Computed values

- clean Cu(111), reaction Hf(OiPr)4 → C12H27HfO4* + H* (by C-H scission; Hf(OiPr)4 = tetraisopropoxohafnium), 1.48 nm² periodic slab model: r2SCAN+rVV10 Bader charge of the reacting Cu atom at the transition state 0.07 e, Bader charge of the reacting C atom at the transition state 0.83 e, Bader charge of the reacting H atom at the transition state -0.26 e